Compound  System  Theory  CN_eff(Mn)  Mean bond length at Mn sites [Å]  CN_eff(Hf)  Mean bond length at Hf sites [Å]  CN_eff(Zr)  Mean bond length at Zr sites [Å]
orthorhombic antipolar Hf$_{0.5}$Zr$_{0.5}$O$_{2}$ (space group No. 61, Pbca) containing manganese on 6.25% of its cation sites and charge-balancing oxygen vacancies on 3.12% of its O sites  no applied stress, one SQS realization with cell contents Hf$_{15}$Zr$_{15}$Mn$_{2}$O$_{62}$  r2SCAN+rVV10  5.5  2.175  6.7  2.122  6.7  2.146